Simulation summary

Crystal	System	Method	Remark	Result
OH-terminated amorphous SiO2 (4.1 OH/nm²)	reaction O-H* + Si(nPr)Cl3 → O-Si(nPr)Cl2* + HCl (first ligand exchange), surface supercell of 1.45 nm²	transition-state theory on rev-vdW-DF2//r2SCAN+rVV10	r2SCAN+rVV10 missed its lab check on barriers; a higher saddle may lie on the way; one patch of a glass that a learned potential made	base-10 logarithm of the per-site rate (s⁻¹, per free site) of barrier crossing from the gas at 1 Torr and 100 °C -9.0; base-10 logarithm of the per-site rate (s⁻¹, per free site) of barrier crossing from the gas at 1 Torr and 200 °C -7.4; base-10 logarithm of the per-site rate (s⁻¹, per free site) of barrier crossing from the gas at 1 Torr and 300 °C -6.3; base-10 logarithm of the per-site rate (s⁻¹, per free site) of barrier crossing from the gas at 1 Torr and 400 °C -5.6; log10 of the surface reaction rate constant in s⁻¹, starting from the adsorbed state, at 100 °C -5.2; log10 of the surface reaction rate constant in s⁻¹, starting from the adsorbed state, at 200 °C -1.7
β-Si3N4 (0001) surface with NH2 and NH densities of 6.0 and 6.0 nm⁻², respectively	reaction N-H* + Si2Cl6 → N-Si(SiCl3)Cl2* + HCl (first ligand exchange; SiCl3 = trichlorosilyl), surface supercell of 1.50 nm²	transition-state theory on r2SCAN+rVV10	this method missed its lab check on barriers	base-10 logarithm of the per-site rate (s⁻¹, per free site) of barrier crossing from the gas at 1 Torr and 100 °C 2.1; base-10 logarithm of the per-site rate (s⁻¹, per free site) of barrier crossing from the gas at 1 Torr and 200 °C 1.5; base-10 logarithm of the per-site rate (s⁻¹, per free site) of barrier crossing from the gas at 1 Torr and 300 °C 1.1; base-10 logarithm of the per-site rate (s⁻¹, per free site) of barrier crossing from the gas at 1 Torr and 400 °C 0.8; log10 of the surface reaction rate constant in s⁻¹, starting from the adsorbed state, at 100 °C 6.2; log10 of the surface reaction rate constant in s⁻¹, starting from the adsorbed state, at 200 °C 7.6
Si(001)-(2×1) with all other surface sites capped by H	reaction Ge2H6(g) → Ge2H5* + H* (dissociative adsorption; Ge2H5 goes to the Ge atom and H to the Si atom) at the two atoms of one dimer (bare Si and bare Ge), surface supercell of 2.36 nm²	transition-state theory on rev-vdW-DF2//r2SCAN+rVV10	r2SCAN+rVV10 missed its lab check on barriers	base-10 logarithm of the per-site rate (s⁻¹, per free site) of barrier crossing from the gas at 1 Torr and 400 °C 2.4; base-10 logarithm of the per-site rate (s⁻¹, per free site) of barrier crossing from the gas at 1 Torr and 600 °C 2.2; base-10 logarithm of the per-site rate (s⁻¹, per free site) of barrier crossing from the gas at 1 Torr and 800 °C 2.2; base-10 logarithm of the per-site rate (s⁻¹, per free site) of barrier crossing from the gas at 1 Torr and 1000 °C 2.1; log10 of the surface reaction rate constant in s⁻¹, starting from the adsorbed state, at 400 °C 10.2; log10 of the surface reaction rate constant in s⁻¹, starting from the adsorbed state, at 600 °C 10.7
OH-terminated amorphous InGaZnO4 (6.9 OH/nm²)	reaction O-Ta(NtBu)(NEt2)2* + H2O → O-Ta(NtBu)(NEt2)(OH)* + HNEt2 (co-reactant's ligand exchange; following O-H* + Ta(NtBu)(NEt2)3 → O-Ta(NtBu)(NEt2)2* + HNEt2; the grafted Ta is bonded to two O of the surface), surface supercell of 1.16 nm²	transition-state theory on r2SCAN+rVV10	this method missed its lab check on barriers; a higher saddle may lie on the way; one patch of a glass that a learned potential made; the reference surface relaxed to a lower form	base-10 logarithm of the per-site rate (s⁻¹, per free site) of barrier crossing from the gas at 1 Torr and 200 °C 3.9; base-10 logarithm of the per-site rate (s⁻¹, per free site) of barrier crossing from the gas at 1 Torr and 300 °C 3.6; base-10 logarithm of the per-site rate (s⁻¹, per free site) of barrier crossing from the gas at 1 Torr and 400 °C 3.4; log10 of the surface reaction rate constant in s⁻¹, starting from the adsorbed state, at 100 °C 2.5; log10 of the surface reaction rate constant in s⁻¹, starting from the adsorbed state, at 200 °C 4.6; log10 of the surface reaction rate constant in s⁻¹, starting from the adsorbed state, at 300 °C 6.0
F-Si(111) surface with each top Si atom singly terminated	etch step (*Si)3SiF + HCl(g) → (*Si)2SiClF + *SiH (HCl breaking the Si-Si back bond), in-plane cell area of 1.15 nm²	transition-state theory on rev-vdW-DF2//r2SCAN+rVV10	r2SCAN+rVV10 missed its lab check on barriers	log10 reaction rate (s⁻¹ per free site, from gas, 1 Torr, 25 °C) -23.0; log10 reaction rate (s⁻¹ per free site, from gas, 1 Torr, 250 °C) -11.8; log10 reaction rate (s⁻¹ per free site, from gas, 1 Torr, 600 °C) -5.7
germanium (100) surface in the 2×1 reconstruction with one hydrogen atom at each end of every dimer	etch step (*Ge)2(*GeH)GeF + HF(g) → (*Ge)2GeF2 + *GeH2 (HF breaking the Ge-Ge dimer bond), in-plane cell area of 1.28 nm²	transition-state theory on RPBE//r2SCAN+rVV10	r2SCAN+rVV10 missed its lab check on barriers	log10 reaction rate (s⁻¹ per free site, from gas, 1 Torr, 25 °C) -16.1; log10 reaction rate (s⁻¹ per free site, from gas, 1 Torr, 250 °C) -7.7; log10 reaction rate (s⁻¹ per free site, from gas, 1 Torr, 600 °C) -3.1; log10 k (k in s⁻¹, reaction from the adsorbed state, 25 °C) -9.1
clean Si(001)-(2×1) surface with one Sb substituted just below the reaction site	reaction Si2H6(g) → Si2H5* + H* (dissociative adsorption) at the two atoms of one dimer (bare Si and bare Si), surface supercell of 2.36 nm²	transition-state theory on rev-vdW-DF2//r2SCAN+rVV10	r2SCAN+rVV10 missed its lab check on barriers; its electronic state is in doubt	base-10 logarithm of the per-site rate (s⁻¹, per free site) of barrier crossing from the gas at 1 Torr and 400 °C 2.3; base-10 logarithm of the per-site rate (s⁻¹, per free site) of barrier crossing from the gas at 1 Torr and 600 °C 2.1; base-10 logarithm of the per-site rate (s⁻¹, per free site) of barrier crossing from the gas at 1 Torr and 800 °C 2.1; base-10 logarithm of the per-site rate (s⁻¹, per free site) of barrier crossing from the gas at 1 Torr and 1000 °C 2.1; log10 of the surface reaction rate constant in s⁻¹, starting from the adsorbed state, at 400 °C 9.2; log10 of the surface reaction rate constant in s⁻¹, starting from the adsorbed state, at 600 °C 9.8
hydroxylated anatase TiO2(001), OH_t density = 4.7 nm⁻² (t = terminal)	reaction O-TiCl3* + H2O → O-TiCl2(OH)* + HCl (co-reactant's ligand exchange; following O-H* + TiCl4 → O-TiCl3* + HCl; the grafted Ti is bonded to one O and one OH of the surface), surface supercell of 1.28 nm²	transition-state theory on r2SCAN+rVV10	this method missed its lab check on barriers; a higher saddle may lie on the way; the barrier may be largely the molecule's release from another site	base-10 logarithm of the per-site rate (s⁻¹, per free site) of barrier crossing from the gas at 1 Torr and 200 °C 2.2; base-10 logarithm of the per-site rate (s⁻¹, per free site) of barrier crossing from the gas at 1 Torr and 300 °C 2.2; base-10 logarithm of the per-site rate (s⁻¹, per free site) of barrier crossing from the gas at 1 Torr and 400 °C 2.1; log10 of the surface reaction rate constant in s⁻¹, starting from the adsorbed state, at 100 °C 0.2; log10 of the surface reaction rate constant in s⁻¹, starting from the adsorbed state, at 200 °C 2.7; log10 of the surface reaction rate constant in s⁻¹, starting from the adsorbed state, at 300 °C 4.4
InP(001)-(2×2), H-covered	reaction Zn(CH3)2(g) + H* → ZnCH3* + CH4(g) (exchange with a surface group; the molecule's C atom bonds to the surface group's H atom, and the rest of the molecule stays on the surface) at a surface P atom, 1 H/dimer, cell area 1.39 nm²	transition-state theory on ωB97M-V//r2SCAN+rVV10	not checked against measurements	base-10 logarithm of the per-site rate (s⁻¹, per free site) of barrier crossing from the gas at 1 Torr and 400 °C -4.3; base-10 logarithm of the per-site rate (s⁻¹, per free site) of barrier crossing from the gas at 1 Torr and 550 °C -3.1; base-10 logarithm of the per-site rate (s⁻¹, per free site) of barrier crossing from the gas at 1 Torr and 700 °C -2.3; log10 of the surface reaction rate constant in s⁻¹, starting from the adsorbed state, at 400 °C 2.1; log10 of the surface reaction rate constant in s⁻¹, starting from the adsorbed state, at 550 °C 4.0; log10 of the surface reaction rate constant in s⁻¹, starting from the adsorbed state, at 700 °C 5.3